PBEsol run on Ag4SiCSe6 in Pm, No. 6 finished: density of states within about 0.4 eV of the Fermi energy = 0.153 states/eV per atom
r2SCAN+rVV10 run on C7H8As2O2 in Cc (remark: doubtful: it includes the strain energy of another functional's geometry) finished: E_form = -0.11 eV/atom
LDA run on Ga6PAs2Sb3 in P1 (remark: doubtful: it includes the strain energy of another functional's geometry) finished: E_form = -0.21 eV/atom
HSE06+D3 run on CB4Cl6O in R3m, No. 160, sheared by +3% between the [0001] and [11-20] axes finished: average nearest-neighbour interatomic distance = 1.613 Å, minimum first-shell coordination distance d_min of O = 1.132 Å, maximum distance from O to its first-shell neighbors = 1.132 Å
PET-MAD-S 1.6 (machine-learned potential) run on SnGeSe2 in C2/m, -1% uniaxial strain along [0001] finished: strain energy per atom = 0.391 meV per atom, σ (uniaxial, tension positive) = -0.511 GPa
PET-OMAD-S (machine-learned potential) run on Zr3MoC4 in I4/mmm, No. 139 finished: cell volume per atom = 11.9 Å^3/atom
r2SCAN run on HfTiRh6 in P4/mmm finished: cell volume per atom = 14.5 Å^3/atom
PBEsol+U+SOC run on CaMnCl6 in R-3, No. 148 finished: maximum atom-resolved spin moment = 3.376 Bohr magnetons, maximum absolute m_orb over all atomic sites = 0.001 Bohr magnetons
revM11 run on CdHg5S2Se4 in P1, No. 1 finished: calculated E_gap = 4.40 eV
N12 run on ε-CoSi finished: cell volume per atom = 10.8 Å^3/atom
MACE-MPA-0 (machine-learned potential) run on Ba2AgAl in R3m, No. 160 (remark: without LO-TO splitting) finished: ω_max(Γ) = 198 cm-1
r2SCAN run on BaTaP2 in R-3m finished: cell volume per atom = 22.4 Å^3/atom